Measurements on Pt2Si (I4/mmm) find a work function of 5.6 eV. With r²SCAN, we obtain for the (101) surface of Pt2Si in I4/mmm (9.9 Å film) a work function of 4.97 eV. With PBE+D3(BJ), we obtain for an isolated sheet of SnTi₃S₈ in No. 164 (2L) a work function of 6.12 eV. Calculations on the (100) surface of NbAs in No. 109 (3.4 Å thick layer) with PBE yield a work function of 4.81 eV. With PBE+D3, we obtain for an isolated sheet of GaSbSe₂Te in No. 160 (2L) (remark: doubtful) a work function of 5.35 eV. With PBEsol, we obtain for the (100) surface of Al₂Ti in No. 65 (5.9 Å thick layer) a work function of 4.25 eV. With PBEsol, we obtain for the (110) surface of Nb₂TaTiC₄ in No. 99 (8.8 Å thick layer) a work function of 3.69 eV. Calculations on a substitutional bismuth impurity at the hafnium site in a sheet of HfSe₂ (sublattice concentration 1/12) with PBEsol (remark: doubtful: the k-mesh, or the interpolation on it, may be too coarse) yield a work function of 5.71 eV. Calculations on the (10-10) surface of CoRh in No. 166 (6.1 Å thick layer) with PBEsol yield a work function of 4.72 eV. With PBE, we obtain for the (010) surface of NbTi₅ in No. 8 (5.7 Å thick layer) a work function of 3.41 eV. As measured, NiSi (Pnma) has a work function of 4.82 eV. With PW91, we obtain for the (001) surface of B20 NiSi in P213 (4.5 Å film) a work function of 4.62 eV. Calculations on the (010) surface of NbHfC₂ in No. 59 (4.6 Å thick layer) with WC yield a work function of 3.48 eV. With PBE+D3(BJ), we obtain for an isolated sheet of YCI in No. 12 (layer count 1) a work function of 4.36 eV.